Within r2SCAN, a neutral N vacancy (next to 6 Ti) in CrTi2NbN4 [R3m] (32-atom cell, from the pure elements) is found to have a formation energy of 2.9 eV.
Within OFR2, a neutral N(i) center in trigonal HfCo2P2 [P-3m1] (30-atom cell, from the pure elements) (remark: doubtful: it includes the strain energy of another functional's geometry) is found to have a formation energy of 0.9 eV.